| formula | symmetry | case | theory | remark | surface formation energy [J/m^2] | experiment |
|---|---|---|---|---|---|---|
| (110)-oriented orthorhombic ZnInGaO4 surface | No. 74 | - | r2SCAN | may be polar | 1.5 | - |
| (111)-oriented orthorhombic LaSnH surface | No. 63 | - | r2SCAN | - | 0.8 | - |
| (111)-oriented rock-salt CaSe surface | - | - | r2SCAN+rVV10 | may be polar | 2.5 | - |
| (001)-oriented tetragonal BaCu2O2 surface | No. 141 | - | r2SCAN+rVV10 | - | 0.9 | - |
| (001)-oriented tetragonal BaO2 surface | - | - | r2SCAN | - | 0.3 | - |
| (110)-oriented tetragonal ReSi2 surface | No. 139 | - | r2SCAN+rVV10 | - | 0.6 | - |
| (210)-oriented tetragonal CaBe8Cd7Sn16P32 surface | No. 81 | - | r2SCAN | may be polar | 0.8 | - |
| (311)-oriented monoclinic RbAg3Te2 surface | No. 12 | - | r2SCAN+rVV10 | - | 0.4 | - |
| (21-34)-oriented rhombohedral PbInTe2 surface | No. 166 | - | r2SCAN+rVV10 | - | 0.4 | - |
| (100)-oriented B1 VC surface | - | - | r2SCAN | - | 1.3 | VC (Fm-3m): mean surface energy 1.35 J/m² |
| (100)-oriented cubic Ca6TiO8 surface | No. 225 | - | r2SCAN | - | 0.7 | - |
| Na2Mg3Br8 | R-3m | (11-23) surface | r2SCAN | - | 0.2 | - |
| (011)-oriented orthorhombic Lu7Ni2Te2 surface | No. 44 | spin-paired calculation | PBEsol | - | 0.9 | - |
| (10-10)-oriented trigonal Zn35CrO36 surface | No. 156 | - | r2SCAN | - | 1.1 | - |
| (100)-oriented orthorhombic ZrTi2O surface | No. 65 | - | r2SCAN+rVV10 | - | 2.2 | - |
| Ti7SiO16 | Pc | (11-1) surface | r2SCAN | - | 1.0 | - |
| (100)-oriented cubic ZrTiCo4 surface | No. 216 | - | r2SCAN | - | 2.5 | - |
| (210)-oriented half-Heusler TiRhSn surface | - | - | PBEsol | - | 1.4 | - |
| Cu7Ag | P4/mmm | (104) surface | r2SCAN | - | 1.4 | - |
| TiTaSi | Fddd | (013) surface | r2SCAN | - | 2.5 | - |
| (100)-oriented orthorhombic AuSi surface | No. 62 | - | r2SCAN+rVV10 | - | 1.0 | - |
| Ti3NiZn2 | P4mm | (102) surface, no spin | r2SCAN+rVV10 | - | 2.4 | - |
| (211)-oriented tetragonal ZrPtZn5 surface | No. 123 | - | r2SCAN | perhaps lowered by a distortion | 1.5 | - |
| (101)-oriented monoclinic Cu8Mg4Ge4Te15S surface | No. 8 | - | r2SCAN | may be polar | 0.4 | - |
| (110)-oriented tetragonal Zr3S surface | No. 86 | - | r2SCAN+rVV10 | - | 1.8 | - |
| (10-10)-oriented hcp Mg surface | No. 194 | - | r2SCAN+rVV10 | - | 0.8 | Mg (P63/mmc): mean surface energy 0.79 J/m² |
| CrCd4In7Sn4As16 | I-4 | (100) surface | r2SCAN | - | 0.6 | - |
| (001)-oriented monoclinic Cu2ZnGeTeS3 surface | No. 8 | - | r2SCAN+rVV10 | - | 0.6 | - |
| Pb8HfZr4Ti3O24 | I4mm | (001) surface | r2SCAN | may be polar | 1.4 | - |
| (101)-oriented monoclinic CaTeO3 surface | No. 4 | - | r2SCAN | - | 0.4 | - |
| (110)-oriented monoclinic Sc5Cu2 surface | No. 15 | - | r2SCAN | - | 1.5 | - |
| TiSeBr | P21/m | (001) surface | r2SCAN+rVV10 | - | 0.1 | - |